Calculated properties

When monoclinic BaSrSbVO₆ (space group #6) is calculated with r2SCAN, the density of states within about 0.4 eV of the Fermi level is 0.123 states/eV per atom, the spin polarisation near the Fermi level is 65.61 % and the largest spin moment on one atom is 0.677 μB.